First-principles data

an optimally tuned hybrid (PBE-based, with a spin-orbit correction) gives MgTl₂SiSe₄ [Cm] a calculated smallest vertical gap minus fundamental gap at the optimally tuned hybrid level of 0.01 eV.
r²SCAN+rVV10 gives ZnBa₂Se₃ [Cmc2₁] an enthalpy of formation of -1.84 eV/atom.
r²SCAN+rVV10 gives CsP₂ [P2₁/m] a ratio of the highest to the intermediate plasma energy ħω_p of 8.3.
r²SCAN+rVV10 gives B₂S₃ [P-6c2] an enthalpy of formation of -0.45 eV/atom. When B2S3 (phase not stated) is measured, the formation enthalpy is -56.6 kcal/mol, or -0.491 eV/atom (298 K).
GGA-PBE gives Pb₂BeZr₆ [P-62m] a volume per atom of 22.2 Å³/atom.
r²SCAN+D4 predicts that GaNH₃I₃ [R3] has an enthalpy of formation of -0.55 eV/atom. When GaNH3I3 (phase not stated) is measured, the formation enthalpy is -379 kJ/mol (298 K).
Boltzmann equation in PET-MAD, on a structure that the potential relaxed and DFT didn't gives Cd₃Hg₃Sb₂Br₆ [P-3m1] (temperature: 300) a Tr(κL)/3 at 300 K (BTE, ML interatomic potential) of 0.67 W/m·K, a largest eigenvalue of the κl tensor at 300 K (MLIP + BTE) of 0.75 W/m·K, a κL along the lowest-κ direction at 300 K (MLIP, BTE) of 0.49 W/m·K, a κph anisotropy ratio (max/min, 300 K, MLFF + BTE) of 1.52, an average lattice thermal conductivity without isotope scattering at 300 K from the Boltzmann transport equation with a machine-learned interatomic potential of 0.67 W/m·K and a mode-averaged relative phonon linewidth ⟨Γ/ω⟩ (MLFF + BTE, 300 K) of 4.9 %.
HSE06 predicts that BaHSeI [P6₃mc] has a calculated Eg (direct) of 4.34 eV.